clean Ru(0001), N atom (bonded to 2 C and Hf, and to Ru of the surface; one of 3 alike) of intact adsorbed Hf(NEtMe)4, adsorbate coverage of 0.63 per nm²; r2SCAN ΔSCF on r2SCAN+rVV10 geometries (remark: not checked against measurements); core-level N 1s binding-energy shift (relative to N bonded to 2 C and Hf in gaseous Hf(NEtMe)4, after adding the adsorbate-free surface's work function) 0.89 eV; initial-state part of the N 1s shift (relative to N bonded to 2 C and Hf in gaseous Hf(NEtMe)4, after adding the adsorbate-free surface's work function) 3.10 eV; final-state (screening) part of the N 1s shift (relative to N bonded to 2 C and Hf in gaseous Hf(NEtMe)4, after adding the adsorbate-free surface's work function) -2.21 eV
CH3NCH2* dissociation to CH3NCH* + H* at the (111) surface of rhodium; optB88-vdW//rev-vdW-DF2 (remark: not checked against measurements); reaction energy at infinite separation of the adsorbed species -0.18 eV
V_O in a-In-Ga-Zn-O (In:Ga:Zn = 2:1:2), N = 161 atoms, sample 1; HSE06 (remark: a learned potential made the glass; not checked against measurements; corrected for the glass's own relaxation); percolation barrier for migration, referenced to the deepest site, charge +2 1.30 eV
amorphous Ga-Zn oxide (Ga:Zn = 1:2), O atom (bonded to 1 Ga and 3 Zn; 2.85 Å from the defect) (the lower in shift of 2 such) at an O vacancy holding two H (charge +2; as one H on metal and a hydroxyl; the missing O was bonded to 2 Ga and 1 Zn; nearest metals Ga at 1.8 Å, Ga at 1.9 Å, Zn at 2.3 Å, Zn at 2.7 Å and Zn at 3.6 Å); r²SCAN (remark: not checked against measurements; a learned potential made the glass; without the cell's charged background, about 0.2 eV higher per unit of positive charge; with the core hole its sign may differ); initial-state O 1s binding energy relative to the average for oxygen in the defect-free film 0.23 eV; initial-state O 1s core-level shift (CLS) from the same atom's binding energy in the pristine structure 0.31 eV
molybdenum disilicide (MoSi2) (space group #139), freestanding [100]-oriented nanowire, 0.56 nm in diameter,, 6 atoms/cell, cell formula Mo2Si4; r²SCAN (remark: not checked against measurements; partly reconstructed from the ideal cut); E − E_bulk per atom at 0 K 1.513 eV/atom; energy relative to bulk, normalised to the nominal surface area (T = 0 K) 2.56 J/m^2
gaseous ZrMe(OMe), name: methoxo(methyl)zirconium; ωB97M-V//ωB97X-D3(BJ) (remark: a ground state's spin is unsure); Zr 4d character of the orbital vacated on vertical ionization 92 %; weight of the vertical-ionisation hole orbital outside the span of the occupied free-atom shells 7 %; rms radius of the orbital vacated by ionization without geometry relaxation 1.4 Å
monoclinic hafnium oxide (space group #14), Ag-for-Hf substitution, total magnetization (μB): 1 for q = -2, 0 for q = -3; HISS (remark: this method missed its lab check); (3−/2−) thermodynamic transition level above the valence band edge 3.54 eV; (3−/2−) thermodynamic transition level below the conduction band edge 3.03 eV
AlHCp adsorbed on Al-terminated Al3Ta(110); RPBE//rev-vdW-DF2 (remark: the same calculation in rev-vdW-DF2 missed its lab check); formation energy, ΔE_form, using solid Al, CH4 gas and H2 gas as references 6.17 eV